Calculated properties

Cd2ZrSnO6 in R3 / r2SCAN / V/N: 12.7 Å³/atom
RaHfF6 in P3m1 / PBE0 / V/N: 18.9 Å³/atom
La3Mn2Sb3O14 in R-3m / r²SCAN+U / V/N: 13.4 Å³/atom
NaMoF4 in P2/c / PBE / V/N: 13.4 Å³/atom
VPtP in Pnma / PBE / V/N: 13.9 Å³/atom
LaBe2N2 in I4/mcm / r2SCAN / V/N: 11.9 Å³/atom
Ra2YInO5 in Ima2 / PBEsol / V/N: 18.3 Å³/atom
Ba2Co2O5 in P4/mmm / r²SCAN+U / V/N: 14.0 Å³/atom